RuAl (space group Pm-3m), substrate-free layer, 0.78 nm thick, parallel to the (111) plane, 9 atomic layers, Al-terminated on both sides, ordered H adlayer of 6.5 atoms/nm² on the top surface
functional: RPBE on rescaled r²SCAN geometries
remark: this method missed its lab check on elements' work functions
electron work function W, mean of the top and bottom sides: 4.53 eV

one Cd atom on free-standing monolayer graphene with a single-hexagon pore of six missing atoms, adsorption site, 66-atom periodic sheet
functional: r²SCAN+rVV10
work function on the side with the atom: 4.58 eV

C2H5 adlayer on the Al-terminated Al3Ta (110) facet, slab area 1.4 × 10⁻¹⁴ cm² per cell
functional: rev-vdW-DF2
work function at a coverage of 0.7 per nm²: 4.16 eV
mean net charge per adsorbate from Bader analysis, coverage 0.7 per nm²: -0.72 e
work function at a coverage of 2.2 per nm²: 4.38 eV
mean net charge per adsorbate from Bader analysis, coverage 2.2 per nm²: -0.71 e
work function at a coverage of 2.9 per nm²: 4.45 eV
mean net charge per adsorbate from Bader analysis, coverage 2.9 per nm²: -0.70 e

Cu (space group Fm-3m), free-standing 0.61 nm diameter [100] nanowire, 9 atoms per repeat
functional: DFT (r2SCAN)
remark: this method missed its lab check on elements' work functions
WF: 4.26 eV

atomic chlorine adsorbed as a layer on Ni(111), slab area 0.85 × 10⁻¹⁴ cm² per cell
functional: rev-vdW-DF2
remark: lies above a mixture of thinner and denser layers in rev-vdW-DF2
work function at a coverage of 11.8 per nm²: 6.07 eV
mean net charge per adsorbate from Bader analysis, coverage 11.8 per nm²: -0.36 e

Os (space group P63/mmc), substrate-free layer, 4.1 nm thick, parallel to the (0001) plane, number of atomic layers N = 19
functional: PBEsol on rescaled r²SCAN geometries
remark: this method missed its lab check on elements' work functions
WF: 5.43 eV

single Sn adatom on freestanding monolayer graphene with a divacancy edged by 4 alternating N and O dopants, adsorption site, 70-atom periodic sheet
functional: r²SCAN+rVV10
work function on the side with the atom: 3.66 eV

pseudomorphic Re film on W(100), 2 atomic layers
functional: r²SCAN+rVV10
remark: the slab's magnetism may be an artefact
work function (WF): 4.43 eV
shortest distance between the first layer and substrate W atoms: 2.78 Å
Bader atomic charge averaged over the first layer: -0.10 e
top-layer spin magnetic moment per atom (Hirshfeld, absolute value): 0.00 μ_B
d-band center of the topmost atomic layer (EF = 0): -0.98 eV

Al(CH3) on Al-terminated theta-CuAl2(001), slab area 1.46 × 10⁻¹⁴ cm² per cell
functional: rev-vdW-DF2
remark: the surface itself rearranges
work function at a coverage of 5.5 per nm²: 4.52 eV
mean net charge per adsorbate from Bader analysis, coverage 5.5 per nm²: 0.07 e
work function at a coverage of 6.8 per nm²: 4.48 eV
mean net charge per adsorbate from Bader analysis, coverage 6.8 per nm²: 0.07 e
work function at a coverage of 8.2 per nm²: 4.41 eV
mean net charge per adsorbate from Bader analysis, coverage 8.2 per nm²: 0.05 e

NiSi2 (space group Fm-3m), substrate-free layer, 1.55 nm thick, parallel to the (111) plane, 15-atomic-layer slab, Si-terminated on both sides, unrelaxed spacing of 0.78 Å to the subsurface Ni layer
functional: PBEsol on rescaled r²SCAN geometries
remark: this method missed its lab check on elements' work functions
WF: 4.63 eV

pseudomorphic Os on monolayer h-BN, 3 atomic layers
functional: r²SCAN+rVV10
work function (WF): 5.43 eV
shortest distance between the first layer and substrate N atoms: 3.43 Å
Bader atomic charge averaged over the first layer: -0.07 e
top-layer spin magnetic moment per atom (Hirshfeld, absolute value): 0.00 μ_B
d-band center of the topmost atomic layer (EF = 0): -2.15 eV

pseudomorphic Zn on Ag(110), 2 monolayers
functional: r²SCAN+rVV10
remark: two layers have merged into one denser, buckled layer
work function (WF): 4.34 eV
shortest distance between the first layer and substrate Ag atoms: 2.80 Å
Bader atomic charge averaged over the first layer: 0.05 e
top-layer spin magnetic moment per atom (Hirshfeld, absolute value): 0.00 μ_B

pseudomorphic Os on Fe(110), 3 monolayers
functional: r²SCAN+rVV10
work function (WF): 5.48 eV
shortest distance between the first layer and substrate Fe atoms: 2.58 Å
Bader atomic charge averaged over the first layer: -0.21 e
top-layer spin magnetic moment per atom (Hirshfeld, absolute value): 0.02 μ_B
d-band center of the topmost atomic layer (EF = 0): -2.20 eV

coherent epitaxial Pd layer on clean TaC(100), 3 atomic layers
functional: r²SCAN+rVV10
work function (WF): 4.71 eV
shortest distance between the first layer and substrate C atoms: 2.02 Å
Bader atomic charge averaged over the first layer: -0.15 e
top-layer spin magnetic moment per atom (Hirshfeld, absolute value): 0.27 μ_B
d-band center of the topmost atomic layer (EF = 0): -1.71 eV

pseudomorphic Ir film on Au(100), 3 atomic layers
functional: r²SCAN+rVV10
work function (WF): 5.51 eV
shortest distance between the first layer and substrate Au atoms: 2.84 Å
Bader atomic charge averaged over the first layer: -0.01 e
top-layer spin magnetic moment per atom (Hirshfeld, absolute value): 0.00 μ_B
d-band center of the topmost atomic layer (EF = 0): -1.75 eV

SiF-covered Rh(111), slab area 1.01 × 10⁻¹⁴ cm² per cell
functional: rev-vdW-DF2
work function at a coverage of 1.0 per nm²: 5.61 eV
mean net charge per adsorbate from Bader analysis, coverage 1.0 per nm²: 0.81 e
work function at a coverage of 4.0 per nm²: 5.87 eV
mean net charge per adsorbate from Bader analysis, coverage 4.0 per nm²: 0.85 e
work function at a coverage of 6.0 per nm²: 5.96 eV
mean net charge per adsorbate from Bader analysis, coverage 6.0 per nm²: 0.85 e

initially bare Al(110), after adsorbing 26.7 H per nm², 0.90 nm² cell
functional: rev-vdW-DF2//r²SCAN+rVV10
remark: a rebuilt layer, which a real surface needn't reach; r2SCAN+rVV10 missed its lab check on level shifts
work function (WF): 3.56 eV
work function change upon surface modification: -0.69 eV

Nb (space group Im-3m), free-standing 0.7 nm thick (110) film, 3 atomic layers
functional: RPBE on rescaled r²SCAN geometries
remark: this method missed its lab check on elements' work functions
WF: 4.42 eV

W (space group Im-3m), substrate-free layer, 1.79 nm thick, parallel to the (110) plane, number of atomic layers N = 8
functional: PBEsol on rescaled r²SCAN geometries
remark: this method missed its lab check on elements' work functions
WF: 4.90 eV

SiH3 adlayer on the Si-terminated NbSi2 (10-12) facet, slab area 1.53 × 10⁻¹⁴ cm² per cell
functional: rev-vdW-DF2
remark: the surface itself rearranges; at best metastable in rev-vdW-DF2
work function at a coverage of 8.5 per nm²: 4.77 eV

CH3CH(CH3)O adlayer/C49-TiSi2(021) (Si-terminated, a < c < b), slab area 1.36 × 10⁻¹⁴ cm² per cell
functional: rev-vdW-DF2
remark: a forced packing, past saturation; may be far too high, as forms that rebuild the surface were set aside
work function at a coverage of 7.4 per nm²: 3.26 eV
mean net charge per adsorbate from Bader analysis, coverage 7.4 per nm²: -0.84 e

WC (space group P-6m2), free-standing [0001] nanowire (d = 1.06 nm), modeled as a periodic W12C12 cell of 24 atoms
functional: DFT (r2SCAN)
remark: this method missed its lab check on elements' work functions; magnetic here, unlike the bulk, perhaps spuriously
WF: 4.94 eV

clean Ru(0001) surface, inhibitor layer of benzotriazole (bound by benzotriazole → C6H5N3*), grafting density 0.6 molecules/nm², 1.57 nm² simulation cell
functional: r²SCAN+rVV10
surface work function: 4.45 eV

lone cesium adatom on suspended monolayer graphene with a carbon monovacancy, adsorption site, 71-atom periodic sheet
functional: r²SCAN+rVV10
work function on the side with the atom: 2.87 eV

initially bare TiN(100), after adsorbing 8.4 Cl per nm², 0.71 nm² cell
functional: r²SCAN+rVV10
work function (WF): 6.13 eV
work function change upon surface modification: 3.33 eV

Sc adatom on suspended graphene with a double vacancy in which 4 of the edge carbons are substituted by N, adsorption site, 70-atom periodic sheet
functional: r²SCAN+rVV10
work function on the side with the atom: 3.02 eV

single nickel atom on free-standing graphene with a four-atom vacancy centred on one C with its three neighbours, its 6 edge atoms each bonded to one H, adsorption site, 74-atom periodic sheet
functional: r²SCAN+rVV10
work function on the side with the atom: 4.24 eV

an adlayer of atomic Si on Si-terminated HfSi(210) (axes b < c < a), 1.07 nm² cell
functional: rev-vdW-DF2
work function at a coverage of 0.9 per nm²: 4.52 eV
mean net charge per adsorbate from Bader analysis, coverage 0.9 per nm²: -0.36 e
work function at a coverage of 15.0 per nm²: 4.58 eV
mean net charge per adsorbate from Bader analysis, coverage 15.0 per nm²: -0.17 e
work function at a coverage of 16.8 per nm²: 4.61 eV
mean net charge per adsorbate from Bader analysis, coverage 16.8 per nm²: -0.14 e

pseudomorphic Au overlayer on single-layer WSe2, 3 atomic layers
functional: r²SCAN+rVV10
work function (WF): 4.83 eV
shortest distance between the first layer and substrate Se atoms: 2.59 Å
Bader atomic charge averaged over the first layer: -0.03 e
top-layer spin magnetic moment per atom (Hirshfeld, absolute value): 0.00 μ_B
d-band center of the topmost atomic layer (EF = 0): -3.28 eV

Al3Sc (space group Pm-3m), free-standing [100] nanowire (d = 2.16 nm), modeled as a periodic Al66Sc22 cell of 88 atoms
functional: PBEsol on rescaled r²SCAN geometries
remark: this method missed its lab check on elements' work functions
WF: 3.92 eV

CoAl (space group Pm-3m), free-standing 1.4 nm thick (110) film, 7 atomic layers
functional: DFT (PBEsol)
remark: this method missed its lab check on elements' work functions
WF: 4.95 eV

atomic phosphorus on the Si-terminated (011) face of PtSi (axes b < a < c), slab area 1.58 × 10⁻¹⁴ cm² per cell
functional: rev-vdW-DF2
remark: the surface itself rearranges
work function at a coverage of 12.7 per nm²: 5.09 eV
mean net charge per adsorbate from Bader analysis, coverage 12.7 per nm²: -0.22 e
work function at a coverage of 15.2 per nm²: 4.63 eV
mean net charge per adsorbate from Bader analysis, coverage 15.2 per nm²: -0.14 e